Formula	Symmetry	Case	Functional	Remark	Result
Ga on free-standing graphene with an O_4 divacancy (O substituting rim carbons)	-	saddle-point geometry for through-sheet diffusion	r²SCAN+rVV10	-	deformation energy of the sheet 3.56 eV
single gas-phase pair of neutral Se and La atoms	-	lowest electronic state found, head-on collision, vs. center-of-mass energy	scalar-relativistic CCSD(T)	not checked against measurements; less sure, as one determinant describes the pair poorly	minimum approach distance at an energy of 30 eV 1.514 Å; minimum approach distance at an energy of 1000 eV 0.684 Å
amorphous HfO2 surface with a starting OH density of 6.7 nm⁻², of which 5.0 nm⁻² has been replaced by chlorine	-	removal of one surface atom as HfCl4(g), surface unit cell of 1.20 nm²	rev-vdW-DF2//r²SCAN+rVV10	not checked against measurements; a rebuilt layer, which a real surface needn't reach; an upper bound; one patch of a glass that a learned potential made	energy required for removal at the least strongly held site found, any ligands being taken from the surface 6.38 eV
gaseous MoOCl⁺	-	triplet, cation of: chlorooxomolybdenum	ωB97X-D3(BJ)	-	harmonic frequency ω_1 (of 3 modes, lowest first) 164 cm⁻¹; harmonic frequency ω_2 (of 3 modes, lowest first) 480 cm⁻¹; harmonic frequency ω_3 (of 3 modes, lowest first) 1168 cm⁻¹
Hf0.5Zr0.5O2 in the tetragonal P42/nmc structure with Ca replacing 9.38% of the cations, charge-balanced by vacancies on 4.69% of the O sites	-	zero external stress, random alloy modelled by one Zr15Hf14Ca3O61 SQS	GGA-PBEsol	the same calculation in r2SCAN+rVV10 missed its lab check; the tetragonal cell is distorted, and is tetragonal only on average; nearer to cubic than to tetragonal	mean strain-clamped static permittivity, electronic plus ionic 26.7; lowest eigenvalue of the clamped static dielectric tensor 23.4; middle principal static relative permittivity at fixed strain 27.5; ε_max^S (static, largest principal value) 29.2
gas-phase protolysis Ru(C2H5)Cp(CO)2 + N2H4 → Ru(NH2NH)Cp(CO)2 + C2H6	-	-	ωB97M-V//ωB97X-D3(BJ)	this method missed its lab check on transition metals' reaction enthalpies	enthalpy of reaction at 298 K 12.2 kJ mol⁻¹; Gibbs free energy change for the reaction at 100 °C and 1 bar 15.5 kJ mol⁻¹; Gibbs free energy change for the reaction at 200 °C and 1 bar 16.5 kJ mol⁻¹; Gibbs free energy change for the reaction at 300 °C and 1 bar 17.5 kJ mol⁻¹; Gibbs free energy change for the reaction at 400 °C and 1 bar 18.5 kJ mol⁻¹
Ga-Zn-O in the amorphous phase (Ga:Zn at. ratio 1:1)	-	H atom (neighbours Zn at 1.61 Å (which has 3 O), Ga at 2.03 Å (4 O); nearest O at 2.52 and 2.59 Å) at an O vacancy holding one H (charge +1; as H on metal; the missing O was bonded to 2 Ga and 1 Zn; nearest metals Zn at 1.9 Å, Ga at 2.1 Å, Ga at 2.2 Å, Ga at 3.2 Å and Zn at 3.2 Å)	LAK on r²SCAN geometries	such values missed their lab check, which had only other elements; a learned potential made the glass	²H QCC (C_Q) 0.070 MHz; η (EFG) 0.03
the gas-phase dissociation BHI⁺ → BH + I⁺	-	-	ωB97M-V//ωB97X-D3(BJ)	not checked against measurements	dissociation energy at 0 K 5.77 eV
cubic boron nitride	F-43m	Bi substituting for N at an intrinsic stacking fault (ISF) on (111), defect charge of 0	r2SCAN meta-GGA	-	Q_Bader(Bi), site nearest the fault plane 0.11 e; shortest interatomic distance from Bi at the site adjacent to the fault plane (closest site) 1.972 Å; Bader charge on Bi in the bulk-like region far from the fault 0.10 e; nearest-neighbor distance of Bi far from the fault 1.963 Å; relaxation volume at a bulk-like site far from the fault plane 22.6 Å³
gas-phase reaction BBr3 → BBr2 + Br	-	-	a collision-limit estimate on PBE0-D3(BJ)	not checked against measurements	log10 of the upper limit to the high-pressure-limit rate constant (s⁻¹) at 200 °C -27.5; log10 of the upper limit to the high-pressure-limit rate constant (s⁻¹) at 300 °C -19.7; log10 of the upper limit to the high-pressure-limit rate constant (s⁻¹) at 400 °C -14.3
amorphous InGaZnO4 with a low mass density of 5.24 g cm⁻³	-	O atom (bonded to 1 In, 1 Ga and 1 Zn at 1.84 to 2.05 Å), defect-free, melt-quenched sample 6	r2SCAN meta-GGA	such values missed their lab check; a learned potential made the glass	C_Q (e²qQ/h) of ¹⁷O 4.48 MHz; η (EFG) 0.16
bixbyite indium oxide	Ia-3	vanadium substituting for In, In site with 6 O ligands, mean bond length 2.19 Å, net spin moment 1 μB when the charge is +1 and 2 μB when it is 0	r²SCAN + one-dimensional multiphonon theory with HSE06 coupling	one charge would lose its carrier to a band; the host also self-traps holes; from an extrapolated curve; other routes probably dominate; such values missed their lab check badly, and real capture can be far faster	direct multiphonon-emission cross section for valence-band hole capture at 300 K, q = 0 1.5e-20 cm²
wz-Ga0.75Sc0.25N with a cation-site Gd concentration of 4.17%	-	zero external stress, random alloy modelled by one Ga34Sc12Gd2N48 SQS	DFT-LDA	not checked against measurements	electromechanical coupling factor kt² 9.6 %
w-Al0.75Sc0.25N with 2.08% As on the anion sublattice	-	zero external stress, random alloy modelled by one Al36Sc12N47As SQS	DFT-LDA	-	κ⊥ (static, perpendicular to c, fixed strain) 9.70; static k value along c at fixed strain 13.12
amorphous 1:1:2 indium-gallium-zinc oxide	-	Zn atom (bonded to 5 O; to 4 O without the defect; 2.92 Å from the defect) at interstitial H (charge +1; as a hydroxyl; nearest metals Zn at 2.5 Å, Zn at 2.6 Å, Zn at 2.6 Å, Zn at 2.9 Å and Zn at 3.0 Å)	LAK on r²SCAN geometries	such values missed their lab check; a learned potential made the glass; includes a lasting rearrangement of the glass	nuclear quadrupole coupling constant C_Q of ⁶⁷Zn -19.4 MHz
α-cristobalite SiO2(101) with 4.9 single silanols per nm²	-	reaction OH* + EtSH → SEt* + H2O (surface group's replacement), 1.63 nm² cell	transition-state theory on RPBE//r²SCAN+rVV10	not checked against measurements	decadic logarithm of the rate per available site in 1/s, from the gas phase over the barrier, at 1 Torr and 100 °C -21.6; decadic logarithm of the rate per available site in 1/s, from the gas phase over the barrier, at 1 Torr and 200 °C -17.0; decadic logarithm of the rate per available site in 1/s, from the gas phase over the barrier, at 1 Torr and 300 °C -13.9; decadic logarithm of the rate per available site in 1/s, from the gas phase over the barrier, at 1 Torr and 400 °C -11.7
fully oxygen-covered TiN(111), with the O adatoms extending the N sublattice and a third of them carrying H	-	C atom (bonded to O and 2 C, and to Ti of the surface) of intact adsorbed hexafluoroacetylacetone (enol), adsorbate coverage of 1.08 per nm²	r²SCAN on r²SCAN+rVV10 geometries	an idealized termination; a bond of the surface opens	Bader charge on C in the ground state 0.37 e; atoms-in-molecules (AIM) charge on C with the core vacancy present and its charge counted -0.59 e; number of electrons gained by the adsorbate on core-hole formation from Bader analysis, which overestimates the charge transfer 0.59
gas-phase reaction Ru(chd)(CO)2 + cyclo[NHSiH2NHSiH2] → RuH(cyclo[NSiH2NHSiH2])(chd)(CO)2	-	second reactant: a molecular model of a silazane ring of two Si; surface modeled: silicon nitride; chd: 1,3-cyclohexadiene	ωB97M-V//ωB97X-D3(BJ)	not checked against measurements; the pair has a much lower bound form, so the molecule may stay on the site instead; a structure keeps a stray imaginary mode; the path may end in a higher isomer of the product	enthalpy of reaction at 298 K 13.5 kJ mol⁻¹; Gibbs free energy change for the reaction at 100 °C and 1 bar 78.6 kJ mol⁻¹; Gibbs free energy change for the reaction at 200 °C and 1 bar 97.2 kJ mol⁻¹; Gibbs free energy change for the reaction at 300 °C and 1 bar 115.6 kJ mol⁻¹; Gibbs free energy change for the reaction at 400 °C and 1 bar 134.1 kJ mol⁻¹
single Al vacancy at the Al-terminated RuAl(111) surface (CsCl type)	-	bulk-truncated surface, most stable termination	RPBE + transition-state theory with r²SCAN vibrations	the same calculation in r2SCAN missed its lab check on pure metals' adatoms; this ideal face wouldn't be stable in equilibrium; uses lower magnetic states in which it wasn't relaxed	base-10 logarithm of the defect diffusion coefficient (cm²/s) at 300 °C -11.4; common logarithm of the surface mass-transport product δD (cm³/s) in stoichiometric material at 100 °C -30.3; common logarithm of the surface mass-transport product δD (cm³/s) in stoichiometric material at 300 °C -23.7; common logarithm of the surface mass-transport product δD (cm³/s) in stoichiometric material at 400 °C -21.9
Si(111), with one H on each top Si atom	-	etch step (*Si)SiH2F + HF(g) → *SiH + SiH2F2(g) (HF breaking the last Si-Si back bond), 1.15 nm² cell	ωB97M-V//r²SCAN+rVV10 with a CCSD(T) cluster correction	not checked against measurements	initial-state adsorption energy E_ads (negative values indicate binding) -0.29 eV; overall reaction energy, separated reactants to separated products -1.32 eV; reaction energy to the adsorbed products, referenced to the separated reactants, excluding desorption -1.43 eV; desorption energy of the volatile product 0.11 eV
reaction 2 Co(tmeda)Cl2(g) + SiHCl3(g) + 3 H2(g) → Co2Si(s) + 2 tmeda(g) + 7 HCl(g)	-	tmeda: tetramethylethylenediamine	rev-vdW-DF2	this method missed its lab check, putting depositions too far uphill	ΔE_elec of reaction 2.07 eV; ΔG at 200 °C with each gas at 1 bar -0.13 eV; ΔG at 300 °C with each gas at 1 bar -0.55 eV; ΔG at 400 °C with each gas at 1 bar -0.97 eV
α-AlF3 (01-12) surface with one additional AlF3 unit on it	-	reaction Al* + 3 F* + SiBr4(g) → AlF2Br(g) + SiFBr3(g) at the added Al atom (originally bonded to 5 F), surface unit cell of 1.92 nm²	HSE06-D3(BJ)//r²SCAN+rVV10	r2SCAN+rVV10 missed its lab check on which materials etch	total reaction energy per atom removed 2.93 eV
B-tantalum pentoxide	-	Mn substituting for Ta	r²SCAN with HSE06 band edges	this method missed its lab check	lowest stable charge state -3 e
Rh	Fm-3m	S trapped at a vacancy, S next to 8 Rh, including the vacancy's formation, S taken from S2 gas	RPBE on rescaled r²SCAN geometries	not checked against measurements	solution energy E_sol excluding zero-point energy 0.66 eV; ZPE-corrected solution energy (ZPE from r2SCAN) 0.67 eV
monoclinic HfO2(001) on amorphous SiO2	-	O vacancy (charge +2; 0.2 Å into the monoclinic HfO2 from the interface; nearest its centre are O at 1.3 Å, Si at 1.5 Å and O at 1.7 Å) in a stack	PBEsol on HSE06 geometries	atoms' shifts narrowly missed their lab check; one small model of the interface; includes a wider rearrangement of the stack; atoms move off their sites; the defect has rebonded away from its first site; not converged with the cell's size	defect-induced initial-state Si 2p core-level shift for one atom 3.3 Å from the defect center 0.77 eV; initial-state O 1s core-level shift (CLS) in binding energy due to the defect for a single atom at 3.6 Å from its centre (lower in value of 2 inequivalent sites there) 0.45 eV; initial-state O 1s core-electron binding energy shift (ΔCEBE) induced by the defect on one atom lying 3.6 Å from its centre, the higher in value of 2 classes at that radius 0.79 eV; initial-state O 1s core-level shift (CLS) in binding energy due to the defect for a single atom at 3.7 Å from its centre (lower in value of 2 inequivalent sites there) 0.31 eV; initial-state O 1s core-electron binding energy shift (ΔCEBE) induced by the defect on one atom lying 3.7 Å from its centre, the higher in value of 2 classes at that radius 0.83 eV
monoclinic (P21/c) Hf0.5Zr0.5O2 with uncompensated vacancies on 3.12% of the O sites	-	stress-free, one quasi-random Hf16Zr16O62 cell	HSE06 on r²SCAN+rVV10 geometries	not checked against measurements	top of the occupied states relative to that of the polar Pca2_1 phase, anion-aligned 0.54 eV; conduction band minimum relative to that of the polar Pca21 phase (aligned at the anions) -0.08 eV
gas-phase dissociative ionization e⁻ + TMDSO → CH3SiHOSiH(CH3)2⁺ (rearranged) + CH3 + 2 e⁻	-	parent molecule: 1,1,3,3-tetramethyldisiloxane	B2GP-PLYP-D3(BJ)//ωB97X-D3(BJ)	not checked against measurements	thermochemical threshold Eth(0 K) 10.06 eV
amorphous Cu50Ta50	-	without spin	r2SCAN meta-GGA	not checked against measurements; a learned potential made the glass; rough, from one cell	bulk modulus 190 GPa
amorphous Si3N4 film surface with NH2 and NH site densities of 4.3 and 4.3 nm⁻², respectively	-	reaction N-H* + Ru(tmm)(CO)3 → N-Ru(CO)3(tmm·H)* (Ru(tmm)(CO)3 = tricarbonyl(trimethylenemethane)ruthenium) at a full inhibitor layer of dichlorodimethylsilane (bound by SiMe2Cl2 + H* → SiC2H6Cl* + HCl; 2.6 per nm²), less one molecule per cell,, in-plane cell area 1.16 nm², pressure of the gas 10 Pa	transition-state theory on HSE06-D3(BJ)//r²SCAN+rVV10	not checked against measurements; from a constrained structure, not a true saddle; its edge-sharing tetrahedra may be unusually reactive; one patch of a glass that a learned potential made; the product can fall back, so it assumes a further step that takes 1 s; the slab has a lower form; the true top may be higher; with estimated vibrations	log10 of the net rate per site in s⁻¹ at 150 °C, ignoring competing reactions -14.0; log10 of the net rate per site in s⁻¹ at 250 °C, ignoring competing reactions -13.9; log10 of the net rate per site in s⁻¹ at 350 °C, ignoring competing reactions -13.9
V_O near the a-SiO2/a-InGaZnO4 interface	-	distance to interface 2 = 4.3 Å, in a-SiO2, Si coordination number 2	TASK	one site in one model; includes a wider rearrangement of the stack; not converged with the cell's size; the same calculation in HSE06 missed its lab check	effective U for charge state +1 -3.78 eV
cubic tungsten mononitride	Pm-3m	interstitial Ru diffusion	HSE06 on r²SCAN geometries	not checked against measurements; a lower path may be missing; a hybrid on so coarse a k-mesh is unreliable in a metal	migration barrier in all three dimensions 5.68 eV
hydrogen ad-atom on a single freestanding sheet of 2H-phase WTe2	-	-	dielectric-dependent range-separated hybrid r²SCAN	the same atoms are lower as another defect; such values missed their lab check	(1+/0) level relative to the valence band maximum 1.14 eV; (1+/0) level's depth below the conduction band minimum 0.76 eV; charge-state transition energy E(+1/0) on the absolute vacuum scale -4.06 eV; (0/1-) level relative to the valence band maximum 1.44 eV; (0/1-) level's depth below the conduction band minimum 0.46 eV; charge-state transition energy E(0/-1) on the absolute vacuum scale -3.76 eV